Relaxed structures from a DFT study of Rh on C's site in SiC (P63mc); 4H polytype, quasi-cubic (k) C site, Rh relaxed off the site

They can include metastable forms, forms that only their symmetry keeps from distorting, and reference structures, such as a clean host or a free molecule. Many lattices were held, and may come from another functional.

A supercell with the defect (35 C, 1 Rh and 36 Si atoms, charge -1), relaxed in r2SCAN:
72
Lattice="9.228 0 0 4.614 7.9917 0 0 0 10.0714" pbc="T T T"
Si 3.078 0 0.011
Si 1.541 2.665 0.01
Si 4.616 2.664 0.012
C 6.115 0.066 1.828
C 3.118 5.262 1.827
C 9.17 5.294 1.838
C 4.618 2.665 1.897
C 7.679 2.683 1.881
C 10.774 2.681 1.89
C 6.164 5.305 1.879
C 7.708 7.988 1.891
Rh 13.381 7.723 2.067
Si 3.074 1.774 2.515
Si 6.16 1.78 2.508
Si 9.238 1.842 2.534
Si 4.623 4.442 2.507
Si 7.678 4.432 2.493
Si 10.737 4.488 2.53
Si 6.216 7.076 2.533
Si 9.253 7.054 2.529
Si 11.549 6.666 2.817
C 3.078 1.777 4.416
C 6.159 1.776 4.41
C 9.236 1.804 4.437
C 4.619 4.445 4.409
C 7.694 4.441 4.394
C 10.767 4.42 4.432
C 6.182 7.094 4.436
C 9.211 7.115 4.432
C 12.291 7.096 4.48
Si 0.015 0.007 5
Si 4.618 2.666 5.027
Si 7.695 2.676 5.03
Si 6.165 5.324 5.03
Si 9.23 5.328 5.034
Si 3.078 0.006 5.053
Si 6.13 0.015 5.074
Si 1.544 2.661 5.053
Si 3.078 5.3 5.073
C 0.004 0.001 6.902
C 3.077 0.007 6.931
C 6.142 0.006 6.94
C 1.545 2.66 6.932
C 4.617 2.665 6.918
C 7.69 2.673 6.911
C 3.077 5.315 6.939
C 6.161 5.321 6.911
C 9.229 5.327 6.924
Si 7.692 0.897 7.528
Si 4.624 6.211 7.528
Si 1.541 0.889 7.552
Si 4.606 0.896 7.567
Si 3.08 3.541 7.567
Si 9.232 3.548 7.552
Si 6.154 3.551 7.554
Si 7.69 6.22 7.551
Si 10.766 6.215 7.559
C 1.552 0.896 9.433
C 4.61 0.893 9.445
C 7.685 0.906 9.397
C 3.08 3.545 9.444
C 9.232 3.547 9.436
C 6.154 3.551 9.444
C 4.628 6.2 9.395
C 7.688 6.221 9.436
C 10.769 6.216 9.447
Si 0.008 0.002 9.989
Si 6.162 0.013 10.053
Si 7.693 2.664 10.068
Si 3.094 5.328 10.052
Si 6.155 5.328 10.067
Si 9.216 5.32 10.059

A supercell with the defect (127 C, 1 Rh and 128 Si atoms, charge -1), relaxed in r2SCAN:
256
Lattice="12.304 0 0 6.152 10.6556 0 0 0 20.1428" pbc="T T T"
Si 3.077 0.001 -0.001
Si 1.54 2.665 -0.001
Si 4.613 2.663 0.003
Si 7.69 2.66 0.002
Si 6.149 5.33 0.002
Si 9.226 5.327 0.003
Si 12.306 5.327 0.002
Si 15.38 5.331 0.007
Si 10.767 7.993 0.002
Si 12.307 10.653 0.006
C 9.19 0.074 1.83
C 4.66 7.921 1.83
C 13.776 7.954 1.843
C 3.094 0.003 1.885
C 1.55 2.679 1.886
C 4.617 2.666 1.892
C 7.687 2.669 1.891
C 10.754 2.709 1.884
C 6.155 5.322 1.891
C 9.226 5.327 1.889
C 12.296 5.318 1.89
C 15.372 5.335 1.891
C 7.723 7.959 1.884
C 10.754 7.989 1.89
C 12.306 10.646 1.891
Rh 17.99 10.388 2.062
Si 3.077 1.777 2.517
Si 6.157 1.767 2.516
Si 9.236 1.791 2.511
Si 12.305 1.846 2.537
Si 4.608 4.449 2.516
Si 7.687 4.438 2.515
Si 13.847 4.45 2.517
Si 10.758 4.452 2.516
Si 6.169 7.104 2.511
Si 9.234 7.092 2.516
Si 12.284 7.092 2.501
Si 15.345 7.145 2.536
Si 7.751 9.734 2.538
Si 13.859 9.716 2.536
Si 10.776 9.767 2.518
Si 16.158 9.328 2.821
C 3.078 1.778 4.418
C 6.154 1.778 4.417
C 9.234 1.779 4.417
C 12.312 1.809 4.444
C 4.616 4.441 4.417
C 7.692 4.441 4.414
C 10.765 4.446 4.415
C 13.843 4.441 4.417
C 6.158 7.108 4.417
C 9.232 7.1 4.415
C 12.302 7.103 4.406
C 15.378 7.079 4.442
C 7.722 9.758 4.444
C 10.767 9.769 4.417
C 13.82 9.778 4.441
C 16.904 9.759 4.485
Si 0.014 0.008 5.009
Si 3.086 0.001 5.048
Si 6.141 0.005 5.049
Si 1.544 2.672 5.048
Si 4.616 2.665 5.035
Si 7.691 2.664 5.033
Si 10.767 2.672 5.043
Si 3.075 5.316 5.049
Si 6.153 5.329 5.033
Si 9.228 5.328 5.036
Si 12.304 5.33 5.032
Si 7.698 7.989 5.043
Si 10.768 7.991 5.032
Si 13.84 7.991 5.039
Si 9.205 0.015 5.081
Si 4.616 7.963 5.081
C 0 0 6.92
C 3.08 0.003 6.937
C 6.145 0.005 6.941
C 1.543 2.665 6.937
C 4.614 2.664 6.929
C 7.689 2.664 6.928
C 10.763 2.667 6.933
C 3.077 5.319 6.941
C 6.152 5.327 6.928
C 9.227 5.327 6.928
C 12.304 5.328 6.926
C 7.691 7.988 6.933
C 10.766 7.992 6.926
C 13.839 7.99 6.933
C 9.219 0.006 6.955
C 4.615 7.98 6.956
Si 1.535 0.886 7.556
Si 4.611 0.891 7.565
Si 7.68 0.892 7.568
Si 10.769 0.888 7.558
Si 3.077 3.548 7.565
Si 6.151 3.551 7.555
Si 9.226 3.551 7.557
Si 12.304 3.551 7.556
Si 4.613 6.205 7.568
Si 7.689 6.213 7.557
Si 10.765 6.215 7.553
Si 13.841 6.212 7.557
Si 6.154 8.881 7.558
Si 9.228 8.879 7.556
Si 12.301 8.88 7.557
Si 15.375 8.876 7.564
C 10.764 6.214 9.449
C 1.535 0.886 9.452
C 4.61 0.888 9.458
C 7.685 0.889 9.459
C 10.765 0.886 9.453
C 3.075 3.548 9.458
C 6.149 3.55 9.451
C 9.224 3.55 9.452
C 12.302 3.55 9.451
C 4.612 6.21 9.459
C 7.687 6.213 9.452
C 13.84 6.213 9.452
C 6.151 8.879 9.453
C 9.226 8.878 9.451
C 12.301 8.878 9.452
C 15.377 8.877 9.456
Si -0.001 -0.001 10.073
Si 3.074 0 10.073
Si 6.149 0 10.076
Si 9.226 0 10.073
Si 1.537 2.662 10.073
Si 4.613 2.663 10.077
Si 7.688 2.664 10.075
Si 10.765 2.663 10.071
Si 3.074 5.324 10.076
Si 6.152 5.325 10.075
Si 9.227 5.327 10.071
Si 12.303 5.327 10.071
Si 4.614 7.99 10.073
Si 7.689 7.99 10.072
Si 10.765 7.99 10.071
Si 13.839 7.99 10.073
C 0 0 11.959
C 3.076 0 11.959
C 6.151 0 11.961
C 9.227 0 11.959
C 1.538 2.664 11.959
C 4.615 2.664 11.962
C 7.689 2.665 11.961
C 10.766 2.665 11.958
C 3.076 5.327 11.961
C 6.153 5.327 11.961
C 9.228 5.328 11.957
C 12.304 5.328 11.958
C 4.614 7.991 11.959
C 7.69 7.991 11.958
C 10.766 7.991 11.958
C 13.841 7.991 11.959
Si 3.077 1.777 12.59
Si 6.153 1.777 12.592
Si 9.229 1.777 12.589
Si 12.305 1.777 12.588
Si 4.615 4.44 12.592
Si 7.692 4.441 12.591
Si 10.767 4.442 12.587
Si 13.842 4.441 12.589
Si 6.153 7.104 12.589
Si 9.23 7.104 12.587
Si 12.305 7.104 12.59
Si 15.38 7.104 12.589
Si 7.691 9.768 12.588
Si 10.767 9.767 12.589
Si 13.842 9.768 12.589
Si 16.919 9.768 12.588
C 3.079 1.778 14.481
C 6.155 1.779 14.482
C 9.23 1.779 14.478
C 12.307 1.78 14.476
C 4.617 4.442 14.482
C 7.694 4.443 14.481
C 10.768 4.445 14.476
C 13.844 4.443 14.479
C 6.155 7.105 14.478
C 9.233 7.104 14.476
C 12.307 7.106 14.48
C 15.381 7.105 14.478
C 7.694 9.769 14.476
C 10.769 9.768 14.479
C 13.843 9.769 14.478
C 16.92 9.769 14.476
Si 0.003 0.002 15.097
Si 3.079 0 15.103
Si 6.153 0.001 15.104
Si 9.227 0 15.101
Si 1.539 2.667 15.103
Si 4.616 2.665 15.108
Si 7.692 2.666 15.106
Si 10.768 2.67 15.099
Si 3.077 5.328 15.105
Si 6.154 5.329 15.107
Si 9.231 5.33 15.106
Si 12.305 5.33 15.106
Si 4.614 7.992 15.101
Si 7.696 7.991 15.099
Si 10.768 7.992 15.106
Si 13.843 7.993 15.106
C 0.003 0.002 16.975
C 3.08 -0.001 16.985
C 6.151 0.001 16.985
C 9.225 0 16.979
C 1.54 2.668 16.985
C 4.615 2.665 16.992
C 7.691 2.666 16.989
C 10.767 2.673 16.976
C 3.077 5.327 16.985
C 6.154 5.327 16.989
C 9.23 5.329 16.99
C 12.304 5.329 16.989
C 4.612 7.989 16.979
C 7.699 7.988 16.977
C 10.767 7.992 16.989
C 13.843 7.992 16.989
Si 1.544 0.892 17.61
Si 4.615 0.888 17.626
Si 7.687 0.889 17.621
Si 10.761 0.897 17.596
Si 3.077 3.553 17.626
Si 6.152 3.552 17.628
Si 9.228 3.553 17.624
Si 12.304 3.552 17.623
Si 4.613 6.212 17.621
Si 7.691 6.215 17.624
Si 10.767 6.216 17.627
Si 13.844 6.213 17.622
Si 6.157 8.871 17.596
Si 9.229 8.879 17.623
Si 12.303 8.882 17.622
Si 15.381 8.88 17.623
C 1.552 0.896 19.493
C 4.615 0.887 19.516
C 7.684 0.888 19.504
C 10.756 0.908 19.465
C 3.076 3.553 19.516
C 6.151 3.551 19.518
C 9.225 3.553 19.514
C 12.304 3.551 19.514
C 4.612 6.209 19.505
C 7.69 6.212 19.514
C 10.765 6.214 19.519
C 13.841 6.208 19.506
C 6.164 8.861 19.465
C 9.228 8.879 19.514
C 12.298 8.882 19.506
C 15.38 8.879 19.514
Si 0.003 0.002 20.054
Si 9.236 0.012 20.121
Si 10.765 2.666 20.14
Si 4.629 7.992 20.122
Si 7.691 7.989 20.14
Si 13.827 7.983 20.131

A supercell with the defect (35 C, 1 Rh and 36 Si atoms, charge -1), relaxed in HSE06 with r2SCAN's correction to the forces for the k-mesh:
72
Lattice="9.2062 0 0 4.6031 7.9728 0 0 0 10.0483" pbc="T T T"
Si 4.601 2.656 0.014
Si 7.671 2.655 -0.001
Si 10.739 2.656 0.011
Si 7.668 7.971 0.011
C 6.101 0.06 1.83
C 3.106 5.254 1.829
C 9.147 5.281 1.835
C 4.606 2.658 1.896
C 7.661 2.674 1.879
C 10.745 2.668 1.886
C 6.147 5.294 1.877
C 7.682 7.97 1.887
Rh 13.323 7.69 2.074
Si 3.068 1.772 2.511
Si 6.147 1.776 2.505
Si 9.216 1.827 2.527
Si 4.612 4.435 2.505
Si 7.66 4.423 2.49
Si 10.71 4.466 2.522
Si 9.22 7.043 2.522
Si 6.191 7.066 2.526
Si 11.504 6.641 2.828
C 3.077 1.779 4.407
C 6.151 1.779 4.402
C 9.221 1.805 4.426
C 4.615 4.441 4.402
C 7.682 4.437 4.385
C 10.749 4.415 4.421
C 6.172 7.085 4.426
C 9.195 7.106 4.42
C 12.271 7.088 4.469
Si 0.019 0.012 4.99
Si 3.072 0.011 5.043
Si 1.543 2.657 5.043
Si 4.61 2.663 5.017
Si 7.68 2.673 5.019
Si 6.154 5.317 5.019
Si 9.213 5.32 5.02
Si 6.118 0.02 5.064
Si 3.075 5.291 5.063
C 0.004 0.001 6.888
C 3.069 0.008 6.918
C 6.127 0.007 6.926
C 1.541 2.654 6.919
C 4.607 2.659 6.904
C 7.672 2.667 6.896
C 3.07 5.303 6.925
C 6.147 5.31 6.897
C 9.207 5.316 6.907
Si 1.533 0.884 7.539
Si 7.672 0.893 7.514
Si 6.137 3.541 7.539
Si 9.208 3.539 7.535
Si 4.61 6.195 7.514
Si 7.669 6.203 7.535
Si 10.738 6.198 7.543
Si 4.593 0.892 7.552
Si 3.07 3.531 7.552
C 1.539 0.888 9.415
C 4.593 0.886 9.427
C 7.661 0.898 9.379
C 3.065 3.533 9.426
C 6.132 3.538 9.424
C 9.203 3.533 9.416
C 4.61 6.182 9.378
C 7.663 6.202 9.415
C 10.735 6.196 9.426
Si 0.002 -0.001 9.981
Si 6.144 0.009 10.033
Si 3.081 5.316 10.032
Si 6.135 5.314 10.046
Si 9.19 5.306 10.037

A supercell with the defect (35 C, 1 Rh and 36 Si atoms, charge -1), relaxed in PBEsol with r2SCAN's correction to the forces for the k-mesh:
72
Lattice="9.2371 0 0 4.6185 7.9995 0 0 0 10.0796" pbc="T T T"
Si 4.616 2.665 0.016
Si 7.696 2.664 0
Si 10.773 2.663 0.008
Si 7.691 7.998 0.009
C 6.118 0.058 1.838
C 3.113 5.269 1.837
C 9.186 5.303 1.845
C 1.541 2.669 1.889
C 4.621 2.666 1.903
C 7.687 2.683 1.884
C 6.169 5.311 1.883
C 7.699 7.997 1.891
Rh 13.36 7.711 2.086
Si 3.079 1.778 2.519
Si 6.169 1.782 2.513
Si 9.242 1.83 2.535
Si 7.689 4.438 2.498
Si 4.628 4.45 2.513
Si 10.748 4.465 2.526
Si 6.206 7.086 2.536
Si 9.239 7.076 2.526
Si 11.536 6.66 2.843
C 3.089 1.787 4.42
C 6.174 1.788 4.415
C 9.254 1.815 4.44
C 10.788 4.433 4.429
C 4.633 4.458 4.415
C 7.71 4.454 4.397
C 6.196 7.11 4.44
C 9.23 7.132 4.43
C 12.314 7.114 4.484
Si 0.022 0.014 5.001
Si 4.627 2.674 5.033
Si 7.707 2.685 5.035
Si 6.177 5.335 5.035
Si 9.246 5.34 5.034
Si 3.085 0.013 5.059
Si 6.141 0.024 5.079
Si 1.551 2.668 5.06
Si 3.088 5.311 5.078
C 0.004 0.001 6.907
C 3.08 0.007 6.94
C 6.148 0.007 6.948
C 1.547 2.662 6.941
C 4.623 2.668 6.925
C 7.699 2.677 6.918
C 3.081 5.32 6.947
C 6.169 5.327 6.919
C 9.24 5.334 6.927
Si 7.7 0.896 7.537
Si 4.627 6.217 7.536
Si 1.537 0.886 7.562
Si 4.608 0.895 7.577
Si 3.081 3.542 7.576
Si 6.158 3.553 7.563
Si 9.24 3.551 7.558
Si 7.696 6.224 7.558
Si 10.775 6.22 7.566
C 1.541 0.889 9.445
C 7.686 0.901 9.409
C 9.233 3.546 9.445
C 4.625 6.202 9.408
C 7.689 6.222 9.445
C 4.606 0.888 9.458
C 3.074 3.544 9.457
C 6.152 3.549 9.455
C 10.772 6.217 9.456
Si 4.617 7.997 10.014
Si 6.165 0.009 10.065
Si 3.092 5.334 10.065
Si 6.156 5.331 10.078
Si 9.222 5.324 10.068
